DFT results

According to HSE06, Sn2Mn2Y (#139) (remark: not the ground state) has a density of states within about 0.2 eV of the Fermi energy of 0.258 states/eV per atom, a spin polarization near the Fermi level of -25.56 % and a largest on-site spin moment of 4.306 Bohr magnetons.
At the PBEsol level, MoNiRu (#187) shows a mean atomic volume of 13 Å³ per atom.
According to r²SCAN, Hg2Pb2AsP2Sb (C2) has a Hg-site bond length averaged over the 4 nearest neighbours of 2.653 angstrom.
According to PBEsol, Y$_2$Ir$_2$In (#71) has a density of states within about 0.2 eV of the Fermi energy of 0.665 states/eV per atom, a polycrystalline shear modulus in the Voigt-Reuss-Hill approximation of 40.81 GPa, a polycrystalline Young's modulus (Hill) of 110.4 GPa, a Poisson's ratio from the Hill-averaged bulk and shear moduli of 0.353, a longitudinal wave velocity of the polycrystalline aggregate of 4.089 km/s and a v$_t$ (polycrystal) of 1.949 km/s.
According to LDA, NaCdSb (#129) has a mean atomic volume of 25 Å³ per atom.
According to PET-OMat-S (machine-learned potential), Ba2TiMnO6 (Fm-3m) (remark: not the ground state) has a polycrystalline shear modulus in the Voigt-Reuss-Hill approximation of 99.67 GPa, a polycrystalline Young's modulus (Hill) of 243.4 GPa, a C$_{11}$ of 246.9 GPa, a C$_{12}$ of 94.52 GPa, a C$_{44}$ of 119.3 GPa and a Poisson's ratio from the Hill-averaged bulk and shear moduli of 0.221.
At the PBEsol level, Sr$_2$RuHgO$_6$ (#12) shows a density of states within about 0.2 eV of the Fermi energy of 0.455 states/eV per atom, a spin polarization near the Fermi level of 93.39 % and a largest on-site spin moment of 1.049 Bohr magnetons.
At the TM level, Sc$_4$NSe$_3$ (#65) shows a heat of formation of -1.7 eV per atom.